DFT results

Within r²SCAN, GaCa3O (Pm-3m) is found to have a ΔEf of -1.52 eV per atom.

Within r²SCAN, Be3Co8Sr2NaSi5 (P4/mmm) is found to have a ΔEf of -0.44 eV per atom.

ZnSrO2 (I-42d) was studied in HSE06, where its ΔEf equals -2.06 eV per atom.

Within r2SCAN+rVV10, RhAsSe (Pna21) is found to have a ΔEf of -0.67 eV per atom.